| compound | system | functional | remark | nuclear quadrupole coupling constant C_Q of ¹⁷O [MHz] |
|---|---|---|---|---|
| amorphous InGaZnO4 | O atom (bonded to 1 In, 2 Ga and 1 Zn; 3.08 Å from the defect) at an O vacancy (charge 0; the missing O was bonded to 1 In, 1 Ga and 2 Zn; nearest metals In at 1.7 Å, Ga at 1.7 Å, Zn at 2.4 Å, Zn at 2.8 Å and In at 3.6 Å) | LAK on r2SCAN geometries | such values missed their lab check; a learned potential made the glass; the sign means little, as η is near 1 | -2.66 |